DFT results

Compound & Space group & System & Theory & Remark & Result \\
\hline
amorphous oxide with a metal composition of In:Ga:Zn = 1:1:2 & - & O atom (neighbours Ga at 1.85 Å (which has 4 O), Zn at 1.99 Å (3 O), Zn at 2.07 Å (3 O), Zn at 2.10 Å (4 O); 2.45 Å from the defect) at an O vacancy (charge 0; the missing O was bonded to 1 Ga and 3 Zn; nearest metals Ga at 1.4 Å, Zn at 1.7 Å, Zn at 1.7 Å, Zn at 2.3 Å and Zn at 3.3 Å) & LAK ΔSCF on r²SCAN geometries & not checked against measurements; a learned potential made the glass & O 1s BE shift vs. mean O BE of the defect-free film 0.14 eV \\
HfO$_2$/SiO$_2$/(110) Si heterostructure & - & O atom (bonded to 1 Si at 1.64 Å and 2 Hf at 2.14 to 2.20 Å; 2.4 Å from the defect's centre; 0.6 Å into the amorphous SiO2 from the SiO2/HfO2 interface nearest the channel's upper face) at an O vacancy (charge 0; 1.5 Å into the amorphous HfO2 from the SiO2/HfO2 interface nearest the channel's upper face) in a stack & r²SCAN ΔSCF on HSE06 geometries & atoms' shifts narrowly missed their lab check; one small model of the interface & shift in the oxygen 1s binding energy from its average in the interior of the amorphous SiO$_2$ on the channel's upper face in the structure without the defect -0.25 eV \\
glassy Ga$_2$O$_3$ & - & O atom (neighbours Ga at 1.83 Å (which has 5 O), Ga at 1.92 Å (5 O), Ga at 1.93 Å (5 O); 2.35 Å from the defect) at interstitial H (charge -1; as H on metal; nearest metals Ga at 1.6 Å, Ga at 2.0 Å, Ga at 2.7 Å, Ga at 2.9 Å and Ga at 2.9 Å) & LAK ΔSCF on r²SCAN geometries & not checked against measurements; a learned potential made the glass; usually not the lowest form at this charge; without the cell's charged background, about 0.2 eV higher per unit of positive charge & O 1s BE shift vs. mean O BE of the defect-free film -0.73 eV \\
amorphous Ga-Zn-O with Ga:Zn = 1:5 & - & O atom (neighbours Ga at 1.84 Å (which has 4 O), Zn at 1.90 Å (3 O), Zn at 1.95 Å (4 O); 2.86 Å from the defect) at an O vacancy (charge 0; the missing O was bonded to 4 Zn; nearest metals Zn at 1.6 Å, Zn at 1.7 Å, Zn at 1.7 Å, Zn at 2.0 Å and Zn at 3.1 Å) & r²SCAN ΔSCF & not checked against measurements; a learned potential made the glass & O 1s BE shift vs. mean O BE of the defect-free film -0.14 eV \\
amorphous In-Ga-Zn oxide (In:Ga:Zn = 2:1:3) & - & O atom (neighbours Ga at 1.85 Å (which has 4 O), In at 2.03 Å (4 O), In at 2.18 Å (5 O); 2.21 Å from the defect) at an O vacancy (charge +2; the missing O was bonded to 3 In and 1 Ga; nearest metals In at 2.2 Å, In at 2.3 Å, In at 2.5 Å, Ga at 2.6 Å and Ga at 3.1 Å) & LAK ΔSCF on r²SCAN geometries & not checked against measurements; a learned potential made the glass; without the cell's charged background, about 0.2 eV higher per unit of positive charge & O 1s BE shift vs. mean O BE of the defect-free film 0.51 eV \\
all-amorphous ZrO$_2$-on-SiO$_2$ stack & - & O atom (bonded to 1 Si at 1.64 Å and 2 Zr at 2.08 to 2.75 Å; 3.5 Å from the defect's centre; 0.9 Å into the amorphous SiO2 from the interface) at interstitial H (charge +1; 2.0 Å into the amorphous SiO2 from the interface) in a stack & HSE06 ΔSCF & atoms' shifts narrowly missed their lab check; one small model of the interface & O 1s chemical shift relative to the same atom in the absence of the defect 0.24 eV \\
monoclinic ZrO2 & P21/c & Sr on Zr's site next to Ta on Zr's site, charge -1, atom: O with 1 Ta at 1.95 Å, 1 Zr at 2.00 Å and 1 Sr at 2.29 Å, 2.0 Å from the defect & HSE06 ΔSCF on r²SCAN geometries & such values missed their lab check & O 1s BE shift referenced to the same crystallographic site in the pristine host -0.17 eV; O 1s XPS chemical shift vs. the mean of all oxygen sites in the defect-free crystal -0.42 eV \\
amorphous oxide with a metal composition of In:Ga:Zn = 3:2:1 & - & O atom (neighbours Ga at 1.87 Å (which has 4 O), Zn at 1.95 Å (4 O), In at 2.07 Å (4 O); 3.2 Å from the defect) at an O vacancy (charge +2; the missing O was bonded to 1 In and 2 Ga; nearest metals In at 1.9 Å, Ga at 2.2 Å, Ga at 2.7 Å, Ga at 3.4 Å and Ga at 3.5 Å) & LAK ΔSCF on r²SCAN geometries & not checked against measurements; a learned potential made the glass; includes a lasting rearrangement of the glass; without the cell's charged background, about 0.2 eV higher per unit of positive charge & O 1s BE shift vs. mean O BE of the defect-free film 0.55 eV \\
amorphous Si$_2$N$_2$O with surface densities of 1.7 NH$_2$, 3.4 OH and 3.4 NH per nm² & - & O atom (bonded to C and Hf; accepting an H bond from N; one of 4 alike) of intact adsorbed Hf(OMe)4, areal coverage of 0.85 per square nanometer & PBEsol ΔSCF on r²SCAN+rVV10 geometries & not checked against measurements; one small patch, and a learned potential made the glass; the surface is metastable, as it has a lower form & change in oxygen 1s binding energy from that of oxygen bonded to carbon and hafnium in hafnium(IV) methoxide vapour -0.67 eV \\
clean wurtzite ZnO(10$\bar{1}$0) & - & O atom (in CH3O; bonded to C, and to 2 Zn of the surface) of the adsorbed product of the step MeOH → OMe* + H* (MeOH dissociates at a bond to H), areal coverage of 0.75 per square nanometer & PBEsol ΔSCF on r²SCAN+rVV10 geometries & not checked against measurements; the product may have lower forms & shift in oxygen 1s binding energy from that of oxygen bonded to hydrogen and carbon in methanol vapour -3.00 eV \\
monoclinic HfO2 & P21/c & Al on Hf's site next to interstitial Li, charge 0, atom: O with 1 Li at 2.00 Å, 1 Al at 2.01 Å and 2 Hf at 2.13 to 2.20 Å, 2.0 Å from the defect & PBEsol ΔSCF on r²SCAN geometries & such values missed their lab check & O 1s BE shift referenced to the same crystallographic site in the pristine host -0.11 eV; O 1s XPS chemical shift vs. the mean of all oxygen sites in the defect-free crystal -0.35 eV \\
nitrided SiO$_2$/4H-SiC (polar faces) & - & O atom (bonded to 2 Si at 1.61 to 1.62 Å with an angle of 136°; 2.2 Å from the defect's centre; 2.2 Å into the amorphous SiO2 from the interface at the C face (000-1) of 4H-SiC) at an O vacancy (charge 0; 3.4 Å into the amorphous SiO2 from the interface at the C face (000-1) of 4H-SiC) in a stack & r²SCAN ΔSCF on HSE06 geometries & atoms' shifts narrowly missed their lab check; one small model of the interface & O 1s chemical shift relative to the same atom in the absence of the defect 0.03 eV \\
all-amorphous SiO$_2$-on-InGaZnO$_4$ stack & - & O atom (bonded to 1 Zn at 1.99 Å and 2 In at 2.04 Å; 3.5 Å from the defect's centre; 1.2 Å into the amorphous InGaZnO4 from the interface) at an O vacancy with added H (charge +1; 1.3 Å into the amorphous SiO2 from the interface) in a stack & PBEsol ΔSCF on HSE06 geometries & atoms' shifts narrowly missed their lab check; one small model of the interface; includes a wider rearrangement of the stack; atoms move off their sites; the passivant doesn't stay bonded at the defect; a lower structure may be missing & E$_B$ − ⟨E$_B$⟩ for O 1s (average taken inside the amorphous InGaZnO$_4$ without the defect) -0.06 eV; initial-state component of the O 1s binding-energy shift, referenced to the average peak position inside the pristine a-InGaZnO$_4$ -0.06 eV; final-state contribution to the O 1s core-level shift relative to the mean line inside defect-free amorphous InGaZnO$_4$ 0.00 eV \\
amorphous InGaZnO4 & - & O atom (neighbours Ga at 1.85 Å (which has 4 O), Zn at 2.01 Å (2 O), In at 2.11 Å (5 O); 3.26 Å from the defect) at an O vacancy with one H 2.2 Å away (charge -1; as H on metal; the missing O was bonded to 1 Ga and 2 Zn; the metals nearest to the vacant site are Zn at 1.6 Å, Ga at 1.7 Å, Zn at 1.7 Å, Zn at 2.7 Å and Zn at 3.3 Å) & r²SCAN ΔSCF & not checked against measurements; a learned potential made the glass; it may ionize in a larger cell; metals trap two of the electrons, and in HSE06 such forms are almost never as stable as charge +1; without the cell's charged background, about 0.2 eV higher per unit of positive charge & O 1s BE shift vs. mean O BE of the defect-free film -0.10 eV \\
amorphous SiO2 with 4.1 OH per nm² & - & O atom (in C12H28HfO4; bonded to C and Hf; O-C 1.41 Å, O-Hf 1.94 Å) of reacted Hf(OiPr)4 (split into C9H21HfO3 (on O) and C3H7O (on Si)), coverage 0.34 per nm² & r²SCAN ΔSCF on r²SCAN+rVV10 geometries & not checked against measurements; one small patch, and a learned potential made the glass; the surface is metastable, as it has a lower form; other products may be lower & core-level O 1s binding-energy shift (relative to O bonded to C and Hf in gaseous Hf(OiPr)4) -0.69 eV; initial-state part of the O 1s shift (relative to O bonded to C and Hf in gaseous Hf(OiPr)4) -0.09 eV; final-state (screening) part of the O 1s shift (relative to O bonded to C and Hf in gaseous Hf(OiPr)4) -0.60 eV \\
amorphous HfO2 on amorphous In3GaZn2O8 & - & O atom (bonded to 3 Hf at 2.06 to 2.18 Å; 2.5 Å from the defect's centre; 0.8 Å into the amorphous HfO2 from the interface) at N on O's site with added H (charge 0; 0.9 Å into the amorphous In3GaZn2O8 from the interface) in a stack & PBEsol ΔSCF on HSE06 geometries & atoms' shifts narrowly missed their lab check; one small model of the interface & E$_B$ − ⟨E$_B$⟩ for O 1s (average taken inside the amorphous HfO$_2$ without the defect) 0.06 eV; initial-state component of the O 1s binding-energy shift, referenced to the average peak position inside the pristine a-HfO$_2$ 0.15 eV; final-state contribution to the O 1s core-level shift relative to the mean line inside defect-free amorphous HfO$_2$ -0.09 eV \\
amorphous oxide with a metal composition of In:Ga:Zn = 1:4:1 & - & O atom (neighbours Ga at 1.83 Å (which has 5 O), Ga at 1.85 Å (5 O), In at 2.35 Å (7 O)), pristine, quenched model 5 & LAK ΔSCF on r²SCAN geometries & not checked against measurements; a learned potential made the glass & O 1s BE shift vs. mean O BE of the defect-free film -0.75 eV \\
amorphous In-Ga-O with In:Ga = 1:2 & - & O atom (neighbours Ga at 1.95 Å (which has 5 O), Ga at 1.99 Å (5 O), In at 2.15 Å (5 O), In at 2.49 Å (5 O); 2.69 Å from the defect) at an O vacancy holding one H (charge +1; as H on metal; the missing O was bonded to 3 In and 1 Ga; nearest metals Ga at 1.9 Å, In at 2.1 Å, In at 2.3 Å, In at 2.7 Å and In at 3.6 Å) & HSE06 ΔSCF on r²SCAN geometries & not checked against measurements; a learned potential made the glass; without the cell's charged background, about 0.2 eV higher per unit of positive charge & O 1s BE shift vs. mean O BE of the defect-free film 0.28 eV \\
hydroxylated anatase TiO2(001), with 4.7 terminal OH per nm² & - & O atom (in C3H8O2Ti; bonded to C and Ti) of the adsorbed product of the step (O)2Ti(OiPr)2* + H2O → (O)2Ti(OH)(OiPr)* + iPrOH (earlier: Ti(OiPr)4 binds at O-H and loses OiPr as iPrOH, then the grafted group loses OiPr as iPrOH to another O-H), coverage 0.78 per nm² & HSE06 ΔSCF on r²SCAN+rVV10 geometries & not checked against measurements; the real surface's full reconstruction is left out; the product may have lower forms & O 1s XPS binding-energy shift w.r.t. O bonded to C and Ti in gas-phase Ti[OCH(CH3)2]4 0.16 eV \\
TiN(111)/m-HfO$_2$(001)/TiN(111) stack & - & O atom (bonded to 3 Hf at 2.05 to 2.11 Å; 2.5 Å from the defect's centre; 3.3 Å into the monoclinic HfO2(001) from the electrode's outer plane) at interstitial O (0.9 Å outside the electrode's outer plane) in a stack & LAK ΔSCF on r²SCAN geometries & atoms' shifts narrowly missed their lab check; one small model of the interface & O 1s chemical shift relative to the same atom in the absence of the defect -0.03 eV \\
amorphous oxide with a metal composition of In:Ga:Zn = 5:1:3 & - & O atom (neighbours Ga at 1.80 Å (which has 4 O), In at 2.18 Å (6 O), In at 2.19 Å (6 O)), pristine, quenched model 6 & LAK ΔSCF on r²SCAN geometries & not checked against measurements; a learned potential made the glass & O 1s BE shift vs. mean O BE of the defect-free film 0.28 eV \\
amorphous Ga-Zn-O with Ga:Zn = 1:1 & - & O atom (neighbours Ga at 1.87 Å (which has 4 O), Ga at 1.93 Å (4 O), Zn at 1.97 Å (3 O), Ga at 2.19 Å (5 O); 3.08 Å from the defect) at interstitial H (charge -1; as H on metal; nearest metals Zn at 1.6 Å, Zn at 2.2 Å, Zn at 2.4 Å, Zn at 2.8 Å and Ga at 2.8 Å) & LAK ΔSCF on r²SCAN geometries & not checked against measurements; a learned potential made the glass; usually not the lowest form at this charge; includes a lasting rearrangement of the glass; without the cell's charged background, about 0.2 eV higher per unit of positive charge & O 1s BE shift vs. mean O BE of the defect-free film 0.62 eV \\
all-amorphous Al$_2$O$_3$-on-In$_3$GaZn$_2$O$_8$ stack & - & O atom (bonded to 1 Zn at 1.96 Å, 2 In at 2.10 to 2.16 Å and 1 Ga at 2.14 Å; 5.0 Å from the defect's centre; 6.8 Å into the amorphous In3GaZn2O8 from the interface) at an O vacancy (charge +2; 6.8 Å into the amorphous In3GaZn2O8 from the interface) in a stack & HSE06 ΔSCF & atoms' shifts narrowly missed their lab check; one small model of the interface; includes a wider rearrangement of the stack; an unsure alignment & E$_B$ − ⟨E$_B$⟩ for O 1s (average taken inside the amorphous In$_3$GaZn$_2$O$_8$ without the defect) 0.11 eV \\
all-amorphous ZrO$_2$-on-Al$_2$O$_3$ stack & - & O atom (bonded to 4 Zr at 2.13 to 2.27 Å; 2.3 Å from the defect's centre; 4.2 Å into the amorphous ZrO2 from the interface) at an O vacancy (charge 0; 5.5 Å into the amorphous ZrO2 from the interface) in a stack & r²SCAN ΔSCF on HSE06 geometries & atoms' shifts narrowly missed their lab check; one small model of the interface & E$_B$ − ⟨E$_B$⟩ for O 1s (average taken inside the amorphous ZrO$_2$ without the defect) 0.18 eV \\